Simulation summary

At the RPBE-D3(0) on r2SCAN+rVV10 geometries level, single Si atom on free-standing 1L h-BN with a single B vacancy rimmed by 3 substitutional O atoms (remark: r2SCAN+rVV10 missed the one such barrier measured; bonds of the sheet break open; the atom probably desorbs more easily than it passes; partly strain, at r2SCAN+rVV10's lattice constant) shows a barrier to pass through the sheet from where it lands of 2.20 eV.
According to PBEsol ΔSCF on r2SCAN geometries, a pair made of a titanium substitutional on zirconium and a nitrogen substitutional on oxygen in m-zirconium(IV) oxide (charge -1, on the O site with 4 Zr at 2.15 to 2.27 Å, atom: Ti with 1 N at 1.94 Å and 6 O at 1.96 to 2.39 Å, part of the defect) (remark: such values missed their lab check, which had only other elements) has a core-level Ti 2p binding-energy shift (relative to Ti on Zr's site at charge 0) of -0.82 eV.